Simulation summary

Formula, Space group, Case, Functional, Result, observed
low cristobalite (SiO2), -, [001]–[110] shear strain: +3%, rMS-RPBEl, me* 0.56 m₀, "SiO2 (amorphous): electron mass = 0.5 m_e (film, tunnelling effective mass, thermally grown thin oxide, Fowler-Nordheim tunnelling)"
LiSeAsS, Cm, ε_biax = +1% in the (100) plane, HSE06, optical absorption threshold at 10 per micron 1.008 eV; 589 nm reflectivity 39.72 %; RI at 589 nm 3.395; Im(ñ) at 589 nm 1.792; RI at 193 nm 2.371; Im(ñ) at 193 nm 1.435, -